Computed values

SrMgZn<sub>2</sub>Si<sub>2</sub> (space group P-3m1), (11-20) surface plane, 4.2 Å thick layer by MACE-MPA-0 (machine-learned potential) → surface energy σ 0.8 J/m^2
Sc<sub>5</sub>Ir<sub>4</sub>Pd (space group P4/mmm), (1 1 0) surface plane, 8.9 Å thick layer by PBEsol → surface energy σ 1.9 J/m^2